Calculated properties

cubic indium oxide, gallium–carbon complex (Ga_In–C_O), charge +3, spin 1/2, on the In site with 6 O at a mean 2.19 Å, about C1 symmetry, nucleus: In with 5 O at 2.08 to 2.29 Å, 6.24 Å from the atom with the most spin; r2SCAN on HSE06 geometries (remark: probably depends on the cell's size); quadrupole coupling eQVzz/h of ¹¹⁵In 211 MHz; net spin on the atom (in its Voronoi cell) 0.012 electrons